Within DFT-r2SCAN, a freestanding 0.75-nm-thick (100)-oriented thin film of IrAl [Pm-3m] (5 atomic planes, both outermost planes Al, [011] transport at 300 K) (remark: not checked against measurements; magnetic here, unlike the bulk, perhaps spuriously) is found to have a ballistic Landauer conductance per unit width at μ − E<sub>F</sub> = -0.2 eV of 4.48 G₀/nm, a ballistic Landauer conductance per unit width at μ − E<sub>F</sub> = -0.1 eV of 4.19 G₀/nm, a ballistic Landauer conductance per unit width at μ − E<sub>F</sub> = +0.1 eV of 4.06 G₀/nm and a ballistic Landauer conductance per unit width at μ − E<sub>F</sub> = +0.2 eV of 4.40 G₀/nm. Within PBEsol on rescaled r2SCAN geometries, a freestanding 1.9-nm-thick (110)-oriented thin film of ruthenium aluminide [Pm-3m] (d = 9 ML, current parallel to [001], T = 300 K) (remark: not checked against measurements; functionals differ widely on its moments) is found to have a ballistic conductance divided by width (G<sub>b</sub>/W) of 30.0 G₀/nm, a specific ballistic conductance G<sub>b</sub>/A of 1.23 ×10¹⁵ S/m², a (G<sub>bal</sub>/A)/(G<sub>bal</sub>/A)_bulk of 0.958 and a relative conductivity σ/σ<sub>bulk</sub> (constant-τ approximation, same τ for both) of 0.762.